At the HSE06@PBE level, the (010) face of AlBN₂ (Cm) (slab thickness = 4.0 Å) shows a valence band maximum below the vacuum level of 5.7 eV. According to DFT (PBE), B₂NP (P3m1) has a lattice parameter a of 2.897 angstrom and a c lattice constant of 4.871 angstrom. At the DFT (PBE) level, F substituting for O (2-fold site) in Sr2HfZrO6 (I4/m) (1 in 18) shows a theoretical largest eigenvalue gap in the neighborhood of the Fermi level of 3.972 eV and a theoretical E_gap (HOMO-LUMO) of 0.000 eV. At the MACE-MPA-0 (machine-learned potential) level, B₂CoFe₂Ni (Fmm2) (remark: without LO-TO splitting) shows a highest optical phonon frequency at Γ of 506 1/cm. At the DFT-LDA level, Mn replacing Cr (site 1 of 2) in CrMoN₂ (P3m1) (doped with 25% manganese) shows a DOS within ~0.4 eV of E_F of 0.573 states/eV per atom, a spin polarization near E_F of 7.97 %, a net spin magnetization integrated over the cell of 1.648 μB and a largest local spin magnetic moment μ_spin of 1.499 μB. At the r²SCAN+D3(BJ) level, an isolated sheet of BiSSbTe₂ (R3m) (2L) (remark: doubtful) shows a CBM depth below vacuum of 4.3 eV. At the revPBE level, Ag shows a DOS within ~0.4 eV of E_F of 0.278 states/eV per atom. According to DFT (PBEsol), Cd replacing Ga in ordered InGa₀.₅Al₀.₅O₃ (R3) (1 of 4 replaced) has an energy of substitution of 4.1 eV. At the DFT (PBEsol) level, the (010) face of O₅Ta₂ (Cmmm) (slab thickness = 6.5 Å) shows a valence band maximum below the vacuum level of 5.7 eV. According to DFT (PBEsol), the (11-20) surface of CdZnSSe (R3m) (4.0 Å film) has a surface energy of 0.3 J/m^2. At the DFT (PBE) level, ordered AlP₀.₅As₀.₅ (Cm) shows a theoretical largest eigenvalue gap in the neighborhood of the Fermi level of 1.478 eV and a theoretical E_gap (HOMO-LUMO) of 1.478 eV. According to DFT (PBEsol), ordered Rb₀.₅Na₀.₅H (P4/mmm) has a highest Gamma-point phonon wavenumber of the calculated cell of 795.6 1/cm. According to r2SCAN meta-GGA, the (11-20) surface of NbWMo (P3m1) (11.2 Å film) has a DOS within ~0.2 eV of E_F of 0.636 states/eV per atom. At the r2SCAN meta-GGA level, the (100) face of Cr₂N₅Ti₃ (C2/m) (slab thickness = 17.0 Å) (remark: doubtful: it includes the strain energy of another functional's geometry) shows a surface energy of 3.0 J/m^2. At the revTPSS level, the (101̄0) face of AlN (slab thickness = 16.2 Å) (remark: doubtful: it includes the strain energy of another functional's geometry) shows a surface energy of 2.3 J/m^2. According to HSE06 hybrid DFT, ordered Sn₀.₅Ge₀.₅Te (C2/m) has a theoretical energy gap of 0.2 eV.